DFT results

When γ-magnesium orthosilicate is calculated with HSE06, the formation enthalpy is -2.9 eV per atom. Measurements on it find a formation enthalpy of -2133 kJ/mol, or -3.1584 eV/atom (γ, 298 K).
We ran r2SCAN on Pd6InBi in P4/mmm and found that its formation enthalpy is -0.4 eV per atom.
We ran r2SCAN on YMgNi in Cmcm, #63 and found that its formation enthalpy is -0.3 eV per atom.
When Ni2Te3O8 in C2/c, #15 is calculated with r²SCAN+U, the formation enthalpy is -1.2 eV per atom.